Calculations on a hydrogen–sulfur defect pair (H_i–S_O) in monoclinic HfO2 in P21/c (q = -1, 3-coordinate O site, point group C1) with HSE06 at r2SCAN's lattice yield a d_min(H–Hf) at the defect of 1.914 Å.
Calculations on gaseous ReMe4 (name: tetramethylrhenium) with ωB97M-V//ωB97X-D3(BJ) yield a ground-state multiplicity of 2.